Calculations on the surface reaction Mo(CH2CHCH2)* + H* = Mo* + CH3CHCH2* on the (110) facet of Mo with rev-vdW-DF2 (remark: this method missed its lab check) yield an activation barrier from the separately adsorbed reactants of 1.21 eV.
Calculations on the conversion of adsorbed CH3NCH2 and adsorbed oxygen into adsorbed CH3NCH and adsorbed OH on Ru(0001) with r²SCAN+rVV10//rev-vdW-DF2 (remark: the same calculation in rev-vdW-DF2 missed its lab check) yield an activation barrier from the separately adsorbed reactants of 1.32 eV.